[LAK on r2SCAN geometries] a-GaZnO (Ga:Zn = 5:1), O atom (bonded to 3 Ga; 3.14 Å from the defect) at an O vacancy (charge 0; the missing O was bonded to 1 Ga and 2 Zn; nearest metals Ga at 1.5 Å, Zn at 1.6 Å, Zn at 2.5 Å, Ga at 3.2 Å and Ga at 3.5 Å) (remark: such values missed their lab check; a learned potential made the glass): ¹⁷O quadrupolar coupling constant C_Q = 5.57 MHz
[HSE06 ΔSCF] SiO2 on Si0.5Ge0.5(001) strained to Si, Si atom (bonded to 3 O at 1.62 to 1.65 Å and 1 Si at 2.58 Å; 1.3 Å from the defect's centre; 1.2 Å into the amorphous SiO2 from the interface) at an O vacancy (charge 0; 0.7 Å into the amorphous SiO2 from the interface) in a stack (remark: atoms' shifts narrowly missed their lab check; one small model of the interface; the alloy is an ordered stand-in; the frozen core made Si's shifts 12% too large in test molecules; includes this model's interface dipole): Si 2p XPS peak shift towards higher binding energy from the mean peak position inside defect-free Si0.5Ge0.5 = 2.93 eV
[DFT (r2SCAN)] a-InGaO (In:Ga = 1:2), O atom (bonded to 1 In and 2 Ga; 3.65 Å from the defect) at an O vacancy (charge +2; the missing O was bonded to 3 Ga; nearest metals Ga at 2.2 Å, Ga at 2.6 Å, Ga at 2.6 Å, Ga at 3.1 Å and Ga at 3.2 Å) (remark: such values missed their lab check; a learned potential made the glass; includes a lasting rearrangement of the glass; the sign means little, as η is near 1): ¹⁷O quadrupolar coupling constant C_Q = -5.64 MHz, electric field gradient asymmetry parameter = 0.90
[RPBE on rescaled r2SCAN geometries] Nb in Im-3m, free-standing 1.17 nm thick (110) film, 5 atomic layers, with 6.4 H atoms/nm² adsorbed in an ordered layer on the top face: density of states at the Fermi energy per conductor atom = 1.28 states/(eV atom)
[DLPNO-CCSD(T)/CBS//B3LYP-D4 plus ωB97M-V/SMD solvation] the aqueous oxidation of the Si-C bond of Si(OH)F2-CH2SiH3 (a cluster model of SiC or SiCO) by HO2⁻, 3 further explicit waters, etchant at 1 mol/L, multistep oxidation (remark: this method missed its lab check; B3LYP-D4 and ωB97M-V disagree, so the saddle may be misplaced): Gibbs free energy barrier at 25 °C (largest rise from the reactants or any preceding minimum, including off-path minima) = 95.3 kJ/mol, per-bond log10 TST rate (rate in s⁻¹) for 1 M etchant at T = 25 °C = -3.9
[PBEsol ΔSCF on r2SCAN+rVV10 geometries] monoclinic HfO2(-111) hydroxylated to 2.3 bridged and 2.3 terminal OH groups/nm², surface Hf atom (bonded to 6 O, and to Br of the adsorbate; 1.9 Å below the adsorbate-free surface's top heavy atom) beside intact adsorbed Br2, at a coverage of 0.76/nm² (remark: its lab check passed, but had no case like this; less sure for a transition metal in a compound): Hf 4f7/2 core-level shift with respect to the substrate line = 0.14 eV
[RPBE] zirconium at the coincidence-lattice interface of ruthenium (0001) with the nitrogen-terminated (111) face of TiN, one solute per 1.01 nm² of interface, lattice-matched at 16:13 surface cells with a 13.9° twist, mismatch strain of 0.3% and 0.3% taken up by TiN (remark: not checked against measurements; an idealized interface, with no sites tried inside the TiN): min E_seg vs. substitutional solute in bulk Ru (E_seg < 0: segregation favored) = -2.61 eV
[one-shot HSE06 on r2SCAN+rVV10 orbitals and geometries] free-standing (011) slab of polar orthorhombic (Pca21) Hf0.5Zr0.5O2 with 8 cation layers, polar c axis, alternate Hf and Zr layers, under +1.5% biaxial strain, OH⁻/H⁺ capping, 1 of each per 39 Å² cell, OH⁻ on the positive face and H⁺ on the negative face (remark: not checked against measurements; the bare film is only metastable): energy of reaction of the pristine film with H2O, per charge pair formed on its faces (negative if exothermic) = -2.935 eV
[rev-vdW-DF2] HI on I-precovered Ir(111) (5.8 I/nm²), 1.03 nm² surface supercell: q_ads (Bader) = -0.34 e, adsorption-induced work function shift Δφ = 0.60 eV, maximum harmonic vibrational wavenumber of the adsorbate = 1223 cm^-1
[optB88-vdW//rev-vdW-DF2] reaction Ru(PhEt)(chd)* → Ru(chd)* + PhEt* on Ru(10-15) precovered with 1.2 PhEt per nm², 1.69 nm² cell, PhEt: ethylbenzene, chd: 1,3-cyclohexadiene (remark: the same calculation in rev-vdW-DF2 missed its lab check on clean surfaces' barriers; the saddle has no imaginary mode on a rigid slab): transition-state energy referenced to the vapour-phase reactant = -4.77 eV
[HISS] regular hafnium–oxygen bond near the interface of amorphous HfO2 deposited on amorphous SiO2 (model 2), 0.9 Å into the amorphous HfO2 from interface 1, total charge 0, reaction: among the atoms of Hf-O + H2, a step that breaks Hf-O and H-H and forms Hf-O, Hf-H, Hf-O and O-H (remark: one path at one site in one model; a more direct path may be much lower; may include a change elsewhere in the stack; not checked against measurements): energy of the transition state with respect to the neutral site plus free H2 = 1.79 eV
[optB88-vdW//rev-vdW-DF2] CO on Al-terminated D0₂₃-ZrAl3(110) (remark: the same calculation in rev-vdW-DF2 missed its lab check): chemisorption or physisorption energy (negative if bound) = -1.03 eV, formation energy relative to CH4(g), H2O(g) and H2(g) = 1.60 eV
[PBEsol on r2SCAN+rVV10 geometries] short-circuited Ru(0001)/wurtzite AlN(0001)/Ru(0001) capacitor, 16-cation-plane film, A3 (hcp) Ru strained to the film's in-plane lattice, idealized abrupt single-domain geometry (remark: the same calculation in r2SCAN+rVV10 missed its lab check; sensitive to the k-mesh; includes any change in the interface's bonding): Δφ_Bn on switching P from pointing toward the electrode to pointing away from it = -0.16 eV
[hybrid DFT (HSE06)] ordered Mg0.5Zn0.5Se in P-4m2, Ti_i, alloy with ordered site occupancies: nearest-neighbour distance d_NN of Ti (neighbour: Se), charge +4 = 2.38 Å, nearest-neighbour distance d_NN of Ti (neighbour: Se), charge +3 = 2.46 Å, nearest-neighbour distance d_NN of Ti (neighbour: Se), charge +2 = 2.67 Å, nearest-neighbour distance d_NN of Ti (neighbour: Zn), charge +1 = 2.68 Å
[r2SCAN+rVV10//rev-vdW-DF2] SiH3CH3 adsorbed on Ru/Si-terminated CsCl-type RuSi(110) precovered with 6.2 CO per nm², 0.97 nm² cell (remark: the same calculation in rev-vdW-DF2 missed its lab check on clean surfaces; it may split as it lands): chemisorption or physisorption energy (negative if bound) = -1.29 eV, change in adsorption energy relative to the clean surface (positive = weaker binding) = 0.57 eV
[BEEF-vdW on rescaled rev-vdW-DF2 geometries] outward diffusion of Cl at the Si/Ti-terminated Ti5Si3(0001) surface, 2.1 Cl atoms/nm², from its most stable site 2.15 to 4.3 Å deep to that up to 2.15 Å deep (remark: not checked against measurements): zero-point-exclusive overall barrier height = 3.20 eV